DFT results

r²SCAN+rVV10 predicts that the reaction O-H* + SiMe3(NMe2) → O-SiMe3* + HNMe2 (first ligand exchange) on α-quartz SiO2(0001) with 9.7 geminal silanols per nm² (1.44 nm² cell) has a length of the newly formed Si-O bond in the product of 1.68 Å.

r²SCAN+rVV10 gives the etch step (*Si)2SiF2 + H2O(g) → (*Si)SiF2(OH) + *SiH (H2O breaking the Si-Si back bond; once the site has reacted with 1 HF) on (2×1) Si(100) with H on every dimer atom, one each (simulation cell with a 1.18 nm² cross-section parallel to the surface) a new Si–O bond length in the product of 1.63 Å and a new Si–H bond length in the product of 1.49 Å.

r²SCAN+rVV10 predicts that the reaction O-H* + SiH2I2 → O-SiH2I* + HI (first ligand exchange) on hydroxylated α-Al2O3(0001), with 15.3 bridging OH per nm² (1.37 nm² cell) has a length of the newly formed Si-O bond in the product of 1.60 Å.

r²SCAN+rVV10 predicts that the reaction O-H* + Si(nPr)Cl3 → O-Si(nPr)Cl2* + HCl (first ligand exchange) on hydroxylated monoclinic HfO2(-111), with 2.3 terminal OH and 2.3 bridging OH per nm² (1.31 nm² cell) has a length of the newly formed Si-O bond in the product of 1.58 Å.